When InFe2GaO6 (No. 164) (opposite spins on successive (0001) layers) is calculated with DFT-PBEsol, the lattice parameter along the a axis is 3.210 angstrom, the c is 11.78 angstrom, the crystallographic density Dx is 6.197 g cm⁻³ and the mean distance to the closest neighbouring atom is 1.936 angstrom.

We ran DFT-PBEsol on SrLiSn (No. 194) and found that its lattice parameter along the a axis is 5.063 angstrom, its c is 14.81 angstrom, its crystallographic density Dx is 4.309 g cm⁻³, its mean distance to the closest neighbouring atom is 3.088 angstrom, its shortest bond length from Li to its first coordination sphere is 2.933 angstrom and its maximum first-shell Li–neighbour separation r_max is 2.933 angstrom.